When TcTa15Ba8O47F (#1) is calculated with DFT-r2SCAN, the mass density is 6.89 g/cc, the formation energy with respect to competing phases is 30 meV/atom and the cohesion energy is 7.04 eV per atom. We ran DFT-HSE06 on the sodium magnesium tungsten nitride Na4MgWN4 (#23) and found that its computed Eg (direct) is 3.24 eV, its computed band-gap energy (incl. SOC) is 2.90 eV, its mass density is 3.95 g/cc and its formation energy with respect to competing phases is 49 meV/atom. When tetragonal bismuth titanate is calculated with DFT-r2SCAN, the formation energy per atom is -2.2 eV per atom. We ran DFT-HSE06 on Al2Ge3O9 (#10) and found that its volume is 10 Å^3/atom. We ran DFT-r2SCAN on Th5AgIn2 intermetallic (#140) and found that its computed Eg is 0.0 eV. When Y3HO3ClF (#164) is calculated with r2SCAN+rVV10, the volume is 15 Å^3/atom. When W2VNi2MgO12 (#13) is calculated with DFT-r2SCAN, the mass density is 6.72 g/cc, the formation energy with respect to competing phases is 53 meV/atom, the cohesion energy is 5.79 eV per atom and the DOS at the Fermi level is 0.20 per eV per atom. When the calcium cadmium oxide Ca3Cd2O5 (#12) is calculated with G0W0 with the Bethe-Salpeter equation (from r2SCAN), the energy of the lowest-lying direct excitonic state at the G₀W₀+BSE level is 4.13 eV and the computed binding energy of the exciton associated with the optical gap is 0.27 eV. When the (111) face of PdSn2 intermetallic (#225) is calculated with DFT-PBEsol, the E_vac − EF is 4.2 eV. When FeCo5 intermetallic (#65) is calculated with DFT-r2SCAN, the total magnetic moment per atom is 2.1 μB/atom. We ran DFT-r2SCAN on the titanium vanadium oxide TiV2O7 (#205) and found that its particle elongation (Gibbs–Wulff construction) is 1, its flatness of the Wulff construction is 1, its largest {hkl} Wulff area fraction is 100 %, its ⟨γ⟩_Wulff is 0.39 J/m², its formation energy E_f of 5 nm NPs is -2.694 eV per atom and its sphericity Ψ of the equilibrium particle shape is 0.81. When Y12Co35AuB24 (Cmmm) is calculated with DFT-r2SCAN, the G is 137 GPa and the elastic modulus (E) is 336 GPa. We ran r2SCAN+rVV10 on Cu4Be3Sn intermetallic (#129) and found that its formation energy per atom is 0.0 eV per atom. When HoAl3 (P63/mmc) is calculated with DFT-r2SCAN (remark: 4f moments left out), the total magnetic moment per atom is 0.0 μB/atom. When the tantalum niobium carbide TaNb5C6 (#193) is calculated with DFT-r2SCAN, the computed Eg is 0.0 eV. We ran PBEsol, at the ground state's structure on Hf2Al2Sr3SiO12 (#142) (site: Sr2) and found that its Ce(III) 5d level depth below EC (est.) is 0.61 eV.